Crystal & Case & Method & Remark & Conduction band offset (GaSe-type InTe's edge minus the polar layer's) [eV] & Conduction band edge of GaSe-type InTe relative to the vacuum below the polar layer [eV] \\
\hline
GaSe-prototype InTe (one layer) over a polar α-In2Se3-prototype Ga2Se3 monolayer & √3×√3 on 2×2 cells, rotated by 30°, the polar layer strained to fit, the polar layer's dipole towards GaSe-type InTe, which lies on its fourfold side & rev-vdW-DF2 & not checked against measurements & -0.304 & -5.382 \\